[r2SCAN+rVV10] CoSi₂(111) (bare, Si-Co-Si termination), surface Co atom (bonded to 7 Si, and to C of the adsorbate; 0.5 Å below the adsorbate-free surface's top heavy atom) beside intact adsorbed acetylacetone (enol), coverage 0.91 per nm²: shortest bond length Co-Si = 2.23 Å, longest bond length Co-Si = 2.40 Å, bond length Co-C (to the adsorbate) = 2.08 Å